Computed values

We ran transition-state theory on rev-vdW-DF2//r2SCAN+rVV10 on the reaction O-H* + Si2H6 → O-SiH3* + SiH4 (first ligand exchange) on amorphous SiO2 with 4.1 OH groups per square nanometer (1.45 nm² surface cell) (remark: r2SCAN+rVV10 missed its lab check on barriers; one patch of a glass that a learned potential made) and found that its log k (base 10, s⁻¹) referenced to the adsorbed state, T = 300 °C is -3.9 and its log k (base 10, s⁻¹) referenced to the adsorbed state, T = 400 °C is -1.6. We ran transition-state theory on HSE06-D3(BJ)//r2SCAN+rVV10 on the reaction Si3H8(g) → Si2H5* + SiH3* (dissociative adsorption) at neighbouring atoms of two dimers in one row (bare Si and bare Si) on hydrogen-passivated (2×1) reconstruction of the silicon (001) surface, outside the reaction site (2.36 nm² surface cell) (remark: r2SCAN+rVV10 missed its lab check on barriers) and found that its log k (base 10, s⁻¹) referenced to the adsorbed state, T = 800 °C is 10.6 and its log k (base 10, s⁻¹) referenced to the adsorbed state, T = 1000 °C is 10.8. When the reaction Ge2H6(g) → Ge2H5* + H* (dissociative adsorption; Ge2H5 goes to the Ge atom and H to the Si atom) at the two atoms of one dimer (bare Si and bare Ge) on otherwise H-covered Si(001)-2×1 (2.36 nm² cell) is calculated with transition-state theory on rev-vdW-DF2//r2SCAN+rVV10 (remark: r2SCAN+rVV10 missed its lab check on barriers), the log k (base 10, s⁻¹) referenced to the adsorbed state, T = 800 °C is 11.0 and the log k (base 10, s⁻¹) referenced to the adsorbed state, T = 1000 °C is 11.2. We ran transition-state theory on rev-vdW-DF2//r2SCAN+rVV10 on the reaction CH3* + H* → CH4(g) (recombinative desorption) at two bonded surface atoms (Ga-CH3 and N-H) on otherwise clean GaN(10-10) (1.32 nm² cell) (remark: r2SCAN+rVV10 missed its lab check on barriers) and found that its log₁₀ of the first-order rate constant for barrier crossing at 700 °C, in s⁻¹ is 1.3, its log₁₀ of the first-order rate constant for barrier crossing at 900 °C, in s⁻¹ is 3.3 and its log₁₀ of the first-order rate constant for barrier crossing at 1100 °C, in s⁻¹ is 4.7. When the reaction O-H* + SiMe3Cl → O-SiMe3* + HCl (first ligand exchange) on hydroxyl-covered α-Al2O3(0001) surface bearing 15.3 bridging OH groups nm⁻² (1.37 nm² surface cell) is calculated with transition-state theory on HSE06-D3(BJ)//r2SCAN+rVV10 (remark: r2SCAN+rVV10 missed its lab check on barriers; a lower path may exist), the log k (base 10, s⁻¹) referenced to the adsorbed state, T = 100 °C is -10.6, the log k (base 10, s⁻¹) referenced to the adsorbed state, T = 200 °C is -5.6, the log k (base 10, s⁻¹) referenced to the adsorbed state, T = 300 °C is -2.3 and the log k (base 10, s⁻¹) referenced to the adsorbed state, T = 400 °C is -0.1. When the reaction O-H* + AlEt3 → O-AlEt2* + C2H6 (first ligand exchange) on amorphous Ta2O5 with 4.7 OH per nm² (1.27 nm² cell) is calculated with transition-state theory on rev-vdW-DF2//r2SCAN+rVV10 (remark: r2SCAN+rVV10 missed its lab check on barriers; one patch of a glass that a learned potential made), the log k (base 10, s⁻¹) referenced to the adsorbed state, T = 100 °C is 9.9, the log k (base 10, s⁻¹) referenced to the adsorbed state, T = 200 °C is 10.3, the log k (base 10, s⁻¹) referenced to the adsorbed state, T = 300 °C is 10.5 and the log k (base 10, s⁻¹) referenced to the adsorbed state, T = 400 °C is 10.6. When the reaction SiH2Cl* → SiH* + HCl(g) (elimination from an adsorbed fragment; the group's Cl leaves with one of its own H atoms) at the two atoms of one dimer (Ge-SiH2Cl and Ge-H) on otherwise H-covered Ge(001)-2×1 (2.56 nm² cell) is calculated with transition-state theory on RPBE//r2SCAN+rVV10 (remark: not checked against measurements), the log10(k/s⁻¹) from the start of the reaction path at 300 °C is -9.5, the log10(k/s⁻¹) from the start of the reaction path at 400 °C is -6.1 and the log10(k/s⁻¹) from the start of the reaction path at 500 °C is -3.5. We ran transition-state theory on ωB97M-V//r2SCAN+rVV10 on the reaction O-H* + HfCp(NMe2)3 → O-Hf(NMe2)3* + CpH (first ligand exchange) on hydroxylated m-HfO2(-111) with 2.3 terminal and 2.3 bridging OH groups per nm² (1.31 nm² surface cell) (remark: r2SCAN+rVV10 missed its lab check on barriers; a higher saddle may lie on the way; a lower path may exist) and found that its log k (base 10, s⁻¹) referenced to the adsorbed state, T = 100 °C is 2.8, its log k (base 10, s⁻¹) referenced to the adsorbed state, T = 200 °C is 4.9, its log k (base 10, s⁻¹) referenced to the adsorbed state, T = 300 °C is 6.3 and its log k (base 10, s⁻¹) referenced to the adsorbed state, T = 400 °C is 7.2. When the reaction OMe* + H* → MeOH (ligand's removal by adsorbed hydrogen; following MeOH → OMe* + H*) on bare W(110) (1.13 nm² cell) is calculated with transition-state theory on rev-vdW-DF2//r2SCAN+rVV10 (remark: not checked against measurements; the products lie above the transition state), the log₁₀ of the first-order rate constant for barrier crossing at 100 °C, in s⁻¹ is -10.2, the log₁₀ of the first-order rate constant for barrier crossing at 200 °C, in s⁻¹ is -5.2, the log₁₀ of the first-order rate constant for barrier crossing at 300 °C, in s⁻¹ is -1.9 and the log₁₀ of the first-order rate constant for barrier crossing at 400 °C, in s⁻¹ is 0.4. We ran transition-state theory on rev-vdW-DF2//r2SCAN+rVV10 on the ligand transfer O* + BBr3 → O-BBr2* + Br*, which hands Br to a top Mo atom (originally bonded to 6 O) on clean α-MoO3(010) surface (1.29 nm² surface cell) (remark: not checked against measurements; a higher saddle may lie on the way; its electronic state is in doubt; the saddle covers only a later part of the step; the slab may be too thin) and found that its common logarithm of the elementary-step rate constant in s⁻¹ at 150 °C, referenced to the adsorbed state is 6.3, its common logarithm of the elementary-step rate constant in s⁻¹ at 250 °C, referenced to the adsorbed state is 7.5 and its common logarithm of the elementary-step rate constant in s⁻¹ at 350 °C, referenced to the adsorbed state is 8.3. When the reaction Zn (adatom) + Ga (top layer) → Zn (top layer) + Ga (adatom) (an adatom's exchange into the top layer) on bare GaN(10-10) (1.32 nm² surface cell) is calculated with transition-state theory on rev-vdW-DF2//r2SCAN+rVV10 (remark: not checked against measurements), the log₁₀ of the first-order rate constant for barrier crossing at 700 °C, in s⁻¹ is 6.6, the log₁₀ of the first-order rate constant for barrier crossing at 900 °C, in s⁻¹ is 7.7 and the log₁₀ of the first-order rate constant for barrier crossing at 1100 °C, in s⁻¹ is 8.4. When the etch step (*N)3Si(NH2) + HF(g) + NH3(g) → (*N)3SiF + NH3(g) + NH3(g) (HF replacing NH2, with NH3 as the proton's relay) on β-Si3N4(10-10) (NH2: 4.5 nm⁻², NH: 4.5 nm⁻²) (1.32 nm² surface cell) is calculated with transition-state theory on rev-vdW-DF2//r2SCAN+rVV10 (remark: r2SCAN+rVV10 missed its lab check on barriers), the log10 of the rate constant of crossing the barrier in s⁻¹ (from an intermediate, 25 °C) is 0.0, the log10 of the rate constant of crossing the barrier in s⁻¹ (from an intermediate, 250 °C) is 6.1 and the log10 of the rate constant of crossing the barrier in s⁻¹ (from an intermediate, 600 °C) is 9.4. We ran transition-state theory on r2SCAN+rVV10 on the reaction O-H* + SiH3(NiPr2) → O-SiH3* + HNiPr2 (first ligand exchange) on hydroxylated wurtzite ZnO(0001) surface with a bridging OH density of 5.6 nm⁻² (1.08 nm² surface cell) (remark: this method missed its lab check on barriers; a barrierless path may exist; other bonds change too; the polar slab has an unscreened field; the products lie above the transition state) and found that its log k (base 10, s⁻¹) referenced to the adsorbed state, T = 100 °C is 9.3, its log k (base 10, s⁻¹) referenced to the adsorbed state, T = 200 °C is 10.1, its log k (base 10, s⁻¹) referenced to the adsorbed state, T = 300 °C is 10.5 and its log k (base 10, s⁻¹) referenced to the adsorbed state, T = 400 °C is 10.9. When the reaction Sb (adatom) + Si (top layer) → Sb (top layer) + Si (adatom) (an adatom's exchange into the top layer) on adsorbate-free Si(001)-(2×1) strained biaxially by −3.0% in the surface plane (2.22 nm² surface cell) is calculated with transition-state theory on r2SCAN+rVV10 (remark: not checked against measurements), the log₁₀ of the first-order rate constant for barrier crossing at 400 °C, in s⁻¹ is 4.1, the log₁₀ of the first-order rate constant for barrier crossing at 600 °C, in s⁻¹ is 6.2, the log₁₀ of the first-order rate constant for barrier crossing at 800 °C, in s⁻¹ is 7.4 and the log₁₀ of the first-order rate constant for barrier crossing at 1000 °C, in s⁻¹ is 8.3. We ran transition-state theory on rev-vdW-DF2//r2SCAN+rVV10 on the reaction P (adatom) + Sb (top layer) → P (top layer) + Sb (adatom) (an adatom's exchange into the top layer) on bare GaSb(110) (1.58 nm² surface cell) (remark: not checked against measurements; a lower path may exist) and found that its log₁₀ of the first-order rate constant for barrier crossing at 400 °C, in s⁻¹ is 8.3, its log₁₀ of the first-order rate constant for barrier crossing at 550 °C, in s⁻¹ is 9.1 and its log₁₀ of the first-order rate constant for barrier crossing at 700 °C, in s⁻¹ is 9.6. When the ligand transfer F* + TiCl4 → Cl* + TiFCl3, which hands Cl to a top Ga atom (originally bonded to 3 F and 2 O) on fluorinated (010)-oriented beta-phase Ga2O3, fluorine areal density 11.6×10¹⁴ cm⁻² (1.37 nm² surface cell) is calculated with transition-state theory on ωB97M-V//r2SCAN+rVV10 (remark: r2SCAN+rVV10 missed its lab check on barriers; a higher saddle may lie on the way; a lower path may exist; the products lie above the transition state; the saddle may be that of another motion; the surface is metastable, as it has a lower form), the common logarithm of the elementary-step rate constant in s⁻¹ at 150 °C, referenced to the adsorbed state is 6.1, the common logarithm of the elementary-step rate constant in s⁻¹ at 250 °C, referenced to the adsorbed state is 7.4 and the common logarithm of the elementary-step rate constant in s⁻¹ at 350 °C, referenced to the adsorbed state is 8.2. When the etch step *RuOCl + *Cl → RuOCl2(g) (the Ru is an adatom, and takes Cl from the terrace) on Ru(0001) + 1.0 Cl nm⁻² (terrace) (1.01 nm² surface cell) is calculated with transition-state theory on r2SCAN+rVV10 (remark: not checked against measurements; a higher saddle may lie on the way; the products lie above the transition state), the log10 of the barrier-crossing rate constant in s⁻¹ at 25 °C is -11.3, the log10 of the barrier-crossing rate constant in s⁻¹ at 250 °C is -0.7 and the log10 of the barrier-crossing rate constant in s⁻¹ at 600 °C is 4.9. We ran transition-state theory on rev-vdW-DF2//r2SCAN+rVV10 on the etch step *PtF4 + *F → PtF5(g) (the Pt is an adatom, and takes F from the terrace) on Pt(111) + 0.9 F nm⁻² (terrace) (1.07 nm² surface cell) (remark: not checked against measurements; its electronic state is in doubt; the products lie above the transition state) and found that its log10 of the rate constant for crossing the barrier from the initial state, in s⁻¹, at 25 °C is -2.6, its log10 of the rate constant for crossing the barrier from the initial state, in s⁻¹, at 250 °C is 3.8 and its log10 of the rate constant for crossing the barrier from the initial state, in s⁻¹, at 600 °C is 7.1. When the reaction O-Mg(C5H5)* + H2O → O-Mg(OH)* + CpH (co-reactant's ligand exchange; following O-H* + MgCp2 → O-Mg(C5H5)* + CpH; the grafted Mg is bonded to one O and two OH of the surface) on hydroxylated MgO(111), with 13.1 bridging OH per nm² (0.91 nm² cell) is calculated with transition-state theory on ωB97M-V//r2SCAN+rVV10 (remark: r2SCAN+rVV10 missed its lab check on barriers; a lower path may exist; the products lie above the transition state), the log k (base 10, s⁻¹) referenced to the adsorbed state, T = 300 °C is 4.4 and the log k (base 10, s⁻¹) referenced to the adsorbed state, T = 400 °C is 5.7. We ran transition-state theory on RPBE//r2SCAN+rVV10 on the reaction O-H* + O-AlMe2* → (O)2AlMe* + CH4 (later ligand exchange; following O-H* + AlMe3 → O-AlMe2* + CH4; the grafted Al is bonded to one O and one OH of the surface) on amorphous InGaZnO4 with 6.9 OH groups per square nanometer (1.16 nm² surface cell) (remark: r2SCAN+rVV10 missed its lab check on barriers; one patch of a glass that a learned potential made) and found that its log₁₀ of the first-order rate constant for barrier crossing at 100 °C, in s⁻¹ is -5.6, its log₁₀ of the first-order rate constant for barrier crossing at 200 °C, in s⁻¹ is -2.0, its log₁₀ of the first-order rate constant for barrier crossing at 300 °C, in s⁻¹ is 0.3 and its log₁₀ of the first-order rate constant for barrier crossing at 400 °C, in s⁻¹ is 2.0. When the ligand transfer F* + AlCl(CH3)2 → Cl* + AlF(CH3)2, which hands Cl to a top Zr atom (originally bonded to 6 F) on β-ZrF4(100) surface (1.54 nm² surface cell) is calculated with transition-state theory on RPBE//r2SCAN+rVV10 (remark: r2SCAN+rVV10 missed its lab check on barriers; a higher saddle may lie on the way; a lower path may exist; the products lie above the transition state), the common logarithm of the elementary-step rate constant in s⁻¹ at 150 °C, referenced to the adsorbed state is 10.1, the common logarithm of the elementary-step rate constant in s⁻¹ at 250 °C, referenced to the adsorbed state is 10.6 and the common logarithm of the elementary-step rate constant in s⁻¹ at 350 °C, referenced to the adsorbed state is 10.9. We ran transition-state theory on rev-vdW-DF2//r2SCAN+rVV10 on the reaction O-H* + Ti(OiPr)4 → O-Ti(OiPr)3* + iPrOH (first ligand exchange) on hydroxylated anatase TiO2(001), with 4.7 terminal OH per nm² (1.28 nm² cell) (remark: r2SCAN+rVV10 missed its lab check on barriers; a barrierless path may exist; a lower path may exist; the products lie above the transition state) and found that its log k (base 10, s⁻¹) referenced to the adsorbed state, T = 100 °C is 10.5, its log k (base 10, s⁻¹) referenced to the adsorbed state, T = 200 °C is 10.9, its log k (base 10, s⁻¹) referenced to the adsorbed state, T = 300 °C is 11.2 and its log k (base 10, s⁻¹) referenced to the adsorbed state, T = 400 °C is 11.4. When the etch step (*NH)2(*O)SiF + HF(g) + H2O(g) → (*NH)2SiF2 + *OH + H2O(g) (HF breaking the Si-O back bond, with H2O as the proton's relay) on amorphous Si2N2O surface bearing 1.7 NH2 groups, 3.4 OH groups and 3.4 NH groups per square nanometer (starting coordination of the Si site: 1 F at 1.59 Å + 1 O at 1.64 Å + 2 N at 1.69, 1.71 Å, scissile bond 1.64 Å, A_cell = 1.18 nm²) is calculated with transition-state theory on rev-vdW-DF2//r2SCAN+rVV10 (remark: r2SCAN+rVV10 missed its lab check on barriers; a lower path may exist; its edge-sharing tetrahedra may be unusually reactive; one patch of a glass that a learned potential made; one site of one small amorphous model; the surface is metastable, as it has a lower form), the decadic logarithm of the barrier-crossing rate constant in s⁻¹ from the adsorbed state at 25 °C is -19.1, the decadic logarithm of the barrier-crossing rate constant in s⁻¹ from the adsorbed state at 250 °C is -6.0 and the decadic logarithm of the barrier-crossing rate constant in s⁻¹ from the adsorbed state at 600 °C is 1.0. We ran transition-state theory on HSE06-D3(BJ)//r2SCAN+rVV10 with a ωB97M-V cluster correction on the etch step (*C)3Si(OH) + HF(g) + H2O(g) → (*C)3SiF + H2O(g) + H2O(g) (HF replacing OH, with H2O as the proton's relay) on OH-terminated 4H-SiC(0001) (one OH per surface Si atom) (0.98 nm² surface cell) (remark: r2SCAN+rVV10 missed its lab check on barriers; on the hexagonally stacked one of this polytype's two terraces) and found that its decadic logarithm of the barrier-crossing rate constant in s⁻¹ from the adsorbed state at 25 °C is -16.2, its decadic logarithm of the barrier-crossing rate constant in s⁻¹ from the adsorbed state at 250 °C is -4.7 and its decadic logarithm of the barrier-crossing rate constant in s⁻¹ from the adsorbed state at 600 °C is 1.3.